First-principles data

amorphous oxide with a metal composition of In:Ga:Zn = 10:1:1, O atom (bonded to 3 In; 2.38 Å from the defect) at an O vacancy with one H 2.3 Å away (charge -1; as H on metal; the missing O was bonded to 3 In; the metals nearest to the vacant site are In at 1.5 Å, In at 1.9 Å, In at 2.3 Å, In at 3.1 Å and In at 3.5 Å) by r2SCAN (remark: such values missed their lab check; a learned potential made the glass; it may ionize in a larger cell; metals trap two of the electrons, and in HSE06 such forms are almost never as stable as charge +1) => ¹⁷O QCC (C_Q) 5.42 MHz, electric field gradient asymmetry parameter 0.22
hydroxylated w-ZnO(0001) with a bridging OH coverage of 5.6 nm⁻², surface Zn atom (bonded to 4 O; 1.3 Å below the adsorbate-free surface's top heavy atom) beside the adsorbed product of the step OH* + H2O2 → OOH* + H2O, θ = 0.92 nm⁻² by PBEsol ΔSCF on r2SCAN+rVV10 geometries (remark: the slab has an unscreened polarization field; the slab's own field lowers the top's lines by roughly 0.2 eV against the substrate's; the product may have lower forms) => ΔBE(Zn 2p3/2) vs. the substrate peak 0.60 eV
4-atom Sb cluster on the bare ZrN(100) surface, most favorable adsorption geometry found, cluster unreacted with the surface by RPBE (remark: the same calculation in r2SCAN+rVV10 missed its lab check; the program warned about an electronic state) => reaction energy for cluster(N) → cluster(N−1) + isolated adatom, all adsorbed 0.48 eV
wurtzite GaN, molybdenum interstitial (Mo_i), charge +3, spin 3/2, about Cs symmetry, nucleus: Ga with 4 N at 1.91 to 2.02 Å, 2.81 Å from the atom with the most spin by DD-PBE0 on HSE06 geometries (remark: the isotropic part lacks core polarization) => isotropic hf interaction constant a of ⁶⁹Ga 8.61 MHz, Ga-69 dipolar hyperfine constant A_dip (A∥ = A_iso + 2A_dip) -0.40 MHz
acetic acid adsorbed on α-cristobalite SiO2(101) with 4.9 Si-H per nm², coverage 0.61 per nm², reacted: C2H5O2 (with H from the surface, on Si) by rev-vdW-DF2//r2SCAN+rVV10 (remark: not checked against measurements; other products may be lower) => reactive adsorption energy from the gas (negative if exothermic) -1.30 eV
gaseous IrH(PF3)4, name: hydridotetrakis(trifluorophosphine)iridium by G0W0@ωB97X-D3(BJ)//ωB97X-D3(BJ) (remark: not checked against measurements) => IE of occupied level 19, numbered from the top with degenerate levels merged 40.1 eV
atomic H adsorbed on Al/Rh-terminated RhAl(110) precovered with 13.8 F per nm², 1.01 nm² cell by rev-vdW-DF2 (remark: the surface itself rearranges; an adsorbed state may be short-lived; the layer has a lower arrangement that the search missed; may include a further rebuilding of the surface; the layer is metastable) => minimum bond length from adsorbed-species hydrogen to surface rhodium 1.72 Å, minimum bond length from adsorbed-species hydrogen to surface aluminum 1.87 Å
the reaction Ir(PF3)* → Ir* + PF3* on Si-terminated IrSi(011) (axes b < a < c) precovered with 10.2 P per nm², 1.57 nm² cell by RPBE//rev-vdW-DF2 (remark: this method puts whole depositions too far uphill; the surface itself rearranges; the layer rearranges into a higher form than its reference, and a lower one may exist; an adsorbed state may be short-lived) => ΔE_rxn (species adsorbed separately) 1.60 eV
amorphous Ga2O3, Ga atom (neighbours O at 1.82, 1.84, 1.85 and 1.91 Å; nearest metal Ga at 2.89 Å; 3.97 Å from the defect) at an O vacancy holding one H (charge 0; as H on metal; the missing O was bonded to 3 Ga; nearest metals Ga at 1.8 Å, Ga at 2.3 Å, Ga at 2.8 Å, Ga at 3.1 Å and Ga at 3.6 Å) by HSE06 on r2SCAN geometries (remark: not checked against measurements; a learned potential made the glass; this method's Ga and In couplings were 30 to 70% too small in two measured radicals; the isotropic part lacks core polarization; this form is never the stable one in HSE06) => ⁶⁹Ga isotropic hyperfine coupling constant 227 MHz, principal hyperfine parameter Aii(⁶⁹Ga), smallest by absolute value 219 MHz, intermediate-magnitude principal value of the ⁶⁹Ga hyperfine tensor 219 MHz, ⁶⁹Ga hyperfine coupling Azz (largest-magnitude principal value) 243 MHz
diffusion of S along the Σ11 (113)[1-10] symmetric tilt GB in fcc Au by PBEsol (remark: the same calculation in r2SCAN missed its lab check) => substitutional sulfur energy relative to the most stable sulfur state there 0.00 eV, energy of substitutional S paired with an Au-site vacancy, relative to the lowest-energy S state there 0.21 eV, energy of the S interstitial/interstitialcy relative to the lowest-energy S configuration there 0.71 eV
one Nb atom on free-standing monolayer 1T-PtSe2 with one Pt vacancy by HSE06+rVV10 on r2SCAN+rVV10 geometries (remark: the same calculation in r2SCAN+rVV10 missed its lab check; may not be converged) => relative energy of the permeation transition state (reference: isolated atom) -3.98 eV
Ni2Al3 [P-3m1], nitrogen interstitial (N_i), another low-energy site, N next to 4 Al, host Ni displaced off lattice sites, 1.32 Å from the nearest ideal Ni site by r2SCAN => lowest of the three local vibrational mode energies of N (host atoms fixed) 32 meV, ħω_2 of N in the frozen host (ω1 ≤ ω2 ≤ ω3) 73 meV, energy of the highest of the three local vibrational modes of N in a frozen host lattice 82 meV
surface reaction CH3OH_ads → CH3_ads + OH_ads on Mo(321) with an I precoverage of 6.3 × 10¹⁴ atoms/cm², 1.11 nm² of surface per periodic cell by harmonic transition-state theory on rev-vdW-DF2 (remark: this method missed its lab check on clean surfaces' barriers; a structure isn't fully relaxed; the program warned about an electronic state) => log10 of the forward rate constant in s⁻¹ at 200 °C 1.8, log10 of the forward rate constant in s⁻¹ at 300 °C 3.9, log10 of the forward rate constant in s⁻¹ at 400 °C 5.5, log10 of the reverse rate constant in s⁻¹ at 300 °C, per site at unit coverages -7.9, base-10 logarithm of the reaction probability per incident gas molecule at 300 °C, if not blocked by the layer -6.8
2H-AlN, boron–beryllium complex (BAl–BeAl), defect charge of -1 by r2SCAN => Bader atomic charge at a single N site (distance to defect centre: 1.0 Å) -2.32 e, ⟨q_Bader⟩ over 2 N atoms at 2.3 Å from the defect centre -2.33 e, ⟨q_Bader⟩ over 2 N atoms at 2.4 Å from the defect centre -2.40 e, Bader atomic charge at a single Al site (distance to defect centre: 2.5 Å) 2.39 e, ⟨q_Bader⟩ over 3 Al atoms at 2.6 Å from the defect centre 2.39 e, Bader atomic charge at a single N site (distance to defect centre: 3.1 Å) -2.31 e
the reaction SiH4* → SiH3* + H* on Rh(111) precovered with 11.9 F per nm², 1.01 nm² cell by harmonic transition-state theory on RPBE//rev-vdW-DF2 (remark: it may split as it lands) => log10 of the forward rate constant in s⁻¹ at 200 °C -0.2, log10 of the forward rate constant in s⁻¹ at 300 °C 1.9, log10 of the forward rate constant in s⁻¹ at 400 °C 3.4
YCoSi2 [Cmcm], orientation-averaged, single crystal, diffuse surface scattering (p = 0) by r2SCAN + a Boltzmann size-effect model (remark: not checked against measurements; its bulk resistivity comes from a calculation that missed its lab check) => square-wire resistivity at 295 K and 5 nm linewidth 74.8 uOhm cm, square-wire resistivity at 295 K and 10 nm linewidth 55.0 uOhm cm, square-wire resistivity at 295 K and 20 nm linewidth 45.3 uOhm cm, square-wire resistivity at 295 K and 50 nm linewidth 40.0 uOhm cm